r²SCAN gives a (2 1 1)-oriented surface of tetragonal InCu2O4 (I4_1/a) (top layer O, then O and InO) a work function φ of 5.60 eV.
r²SCAN gives the (100) surface of ZnP2 (Pna21) (ending in Zn over P, from the bulk band edges) a conduction band minimum below the vacuum level of 3.50 eV.